Calculated properties

## adsorbed BCl3 on bare Cu(111), molecular adsorption, coverage 1.14 nm⁻²
rev-vdW-DF2 results
shortest bond from adsorbate Cl to surface Cu: 2.48 Å